Crystal  Symmetry  System  Method  Remark  Result  measured
SrCaRh4Sn4  Cmmm  -  r²SCAN+rVV10  -  density of states within about 0.4 eV of the Fermi level 0.412 states/eV per atom; energy of mixing from SrRh2Sn2 and CaRh2Sn2 in the I4/mmm structure 1.849 meV/atom  -
ordered In0.5Ga0.5As  R-3m  -  DFT (PBEsol)  -  density of states within about 0.4 eV of the Fermi level 0.088 states/eV per atom; highest zone-centre vibration of the computed cell 256.6 cm⁻¹  -
half-Heusler ErPdBi  -  -  HSE06 hybrid DFT  doubtful  density of states within about 0.4 eV of the Fermi level 0.046 states/eV per atom; spin polarisation near the Fermi level 15.72 %  -
As4Se3O4  Amm2  -  r²SCAN+D3(BJ)  -  density of states within about 0.4 eV of the Fermi level 0.072 states/eV per atom  -
InGeBi  Cm  -  DFT-LDA  -  density of states within about 0.4 eV of the Fermi level 0.510 states/eV per atom  -
VMoCu2Al2  P4mm  -  HSE06 hybrid DFT  -  density of states within about 0.4 eV of the Fermi level 0.342 states/eV per atom; energy of mixing from VCuAl and MoCuAl in the P4/nmm structure -6.394 meV/atom  -
HfTi2C3  P-3m1  -  WC  -  density of states within about 0.4 eV of the Fermi level 0.142 states/eV per atom  -
Mg2YSi2  P4/mmm  -  HSE06 hybrid DFT  -  density of states within about 0.4 eV of the Fermi level 0.258 states/eV per atom  -
PtAu2  P-3m1  -  r2SCAN meta-GGA  -  density of states within about 0.4 eV of the Fermi level 0.397 states/eV per atom; highest zone-centre vibration of the computed cell 164.3 cm⁻¹  -
Nb10CoRh  C2/m  (100)-plane biaxial strain: -3%  rVV10  -  density of states within about 0.4 eV of the Fermi level 0.873 states/eV per atom  -
YZn2AlGa  F222  -  r2SCAN meta-GGA  -  density of states within about 0.4 eV of the Fermi level 0.233 states/eV per atom; highest zone-centre vibration of the computed cell 299.0 cm⁻¹; energy of mixing from YZn2Ga2 and YZn2Al2 in the I4/mmm structure -2.564 meV/atom  -
HfPt4Se9Te  P3m1  -  HSE06 hybrid DFT  -  density of states within about 0.4 eV of the Fermi level 0.103 states/eV per atom  -
NiSiP2  C2  -  r2SCAN meta-GGA  -  density of states within about 0.4 eV of the Fermi level 0.393 states/eV per atom  -
BaTeSe2  P4mm  -  DFT-LDA  -  density of states within about 0.4 eV of the Fermi level 0.242 states/eV per atom  -
SrAgF4  I4/mcm  lattice parameters set to CaAgF4 values  DFT (PBEsol)  -  density of states within about 0.4 eV of the Fermi level 0.454 states/eV per atom  -
RhAu2Zn3  P4/mmm  -  vdW-DF-C09  -  density of states within about 0.4 eV of the Fermi level 0.267 states/eV per atom  -
V3Mn6AlGa2  Immm  -  r2SCAN meta-GGA  doubtful  density of states within about 0.4 eV of the Fermi level 0.462 states/eV per atom; spin polarisation near the Fermi level 7.03 %; highest zone-centre vibration of the computed cell 338.3 cm⁻¹; largest spin moment on one atom 3.421 μB; energy of mixing from VMn2Ga and VMn2Al in the Fm-3m structure 0.377 meV/atom  -
Ca2Co4B4ON  Cmmm  -1.2% [100] uniaxial strain  r²SCAN+rVV10  -  density of states within about 0.4 eV of the Fermi level 0.491 states/eV per atom; energy relative to the unstrained cell 1.532 meV/atom; uniaxial stress, positive in tension -4.190 GPa  -
Fe2Sb  P4/nmm  -  r²SCAN+rVV10  -  density of states within about 0.4 eV of the Fermi level 0.479 states/eV per atom; spin polarisation near the Fermi level -27.40 %; largest spin moment on one atom 2.898 μB  -
LaRuCo2  C2/m  -  HSE12  -  density of states within about 0.4 eV of the Fermi level 0.380 states/eV per atom; spin polarisation near the Fermi level -14.14 %; largest spin moment on one atom 2.030 μB  -
SrPtZnSi2  F222  -  r2SCAN meta-GGA  -  density of states within about 0.4 eV of the Fermi level 0.329 states/eV per atom; highest zone-centre vibration of the computed cell 352.9 cm⁻¹  -
ordered Sn0.25Si0.25Ge0.5  Pm  -  r²SCAN+rVV10  -  density of states within about 0.4 eV of the Fermi level 0.045 states/eV per atom  -
Au8SeF6  R-3  lattice parameters set to Au8SF6 values  DFT (PBEsol)  -  density of states within about 0.4 eV of the Fermi level 0.206 states/eV per atom  -
Ir6Zn3ZrAl2  Immm  -  HISS  -  density of states within about 0.4 eV of the Fermi level 0.161 states/eV per atom  -
cobalt(II) oxide (CoO)  R3m  -  DFT-LDA  -  density of states within about 0.4 eV of the Fermi level 1.050 states/eV per atom; largest spin moment on one atom 1.764 μB  CoO (NaCl type, Fm-3m): ordered moment 3.8 μB (for Co, extrapolated to 0 K)
Mg2Y6Ga3Si  I4mm  (001)-plane biaxial strain: -1.6%  v2-sregTM  -  density of states within about 0.4 eV of the Fermi level 0.640 states/eV per atom  -
La2YFe3Si6  C2/m  shear strain of +3.38% between the [100] and [010] directions  DFT (PBEsol)  -  density of states within about 0.4 eV of the Fermi level 0.736 states/eV per atom; energy relative to the unstrained cell 4.282 meV/atom; shear stress 2.348 GPa  -
YTe2  P4/nmm  -  rev-vdW-DF2  doubtful  density of states within about 0.4 eV of the Fermi level 0.186 states/eV per atom  -
AgCuBi  F-43m  -  r2SCAN meta-GGA  -  density of states within about 0.4 eV of the Fermi level 0.357 states/eV per atom; highest zone-centre vibration of the computed cell 160.2 cm⁻¹  -
Ga3AsBi2  Cmc21  lattice parameters set to Ga3AsSb2 values  DFT (PBEsol)  -  density of states within about 0.4 eV of the Fermi level 0.098 states/eV per atom  -
TiMnPt2  I4/mmm  -  r2SCAN meta-GGA  -  density of states within about 0.4 eV of the Fermi level 0.658 states/eV per atom; spin polarisation near the Fermi level -41.88 %; highest zone-centre vibration of the computed cell 284.0 cm⁻¹; largest spin moment on one atom 3.979 μB  -
Ni5Sn  Cmmm  -  BLYP  -  density of states within about 0.4 eV of the Fermi level 1.373 states/eV per atom; spin polarisation near the Fermi level -14.42 %; largest spin moment on one atom 0.144 μB  -